First-principles data

Within LAK on r2SCAN geometries, a Ga atom (neighbours O at 1.86, 1.88, 1.91, 2.02 and 2.06 Å; nearest metal Ga at 2.90 Å; 4.49 Å from the defect) at an O vacancy holding one H (charge 0; as H on metal; the missing O was bonded to 3 Ga; nearest metals Ga at 1.4 Å, Ga at 1.8 Å, Ga at 2.6 Å, Ga at 3.4 Å and Ga at 3.5 Å) in glassy Ga2O3 (remark: not checked against measurements; a learned potential made the glass; the isotropic part lacks core polarization; this form is never the stable one in HSE06) is found to have an isotropic hyperfine coupling a_iso of gallium-69 of 32.2 MHz, a ⁶⁹Ga principal hyperfine coupling (smallest in magnitude) of 28.4 MHz, a principal ⁶⁹Ga hyperfine coupling constant of intermediate magnitude of 29.2 MHz and a largest-magnitude principal value of the ⁶⁹Ga hyperfine tensor of 39.1 MHz.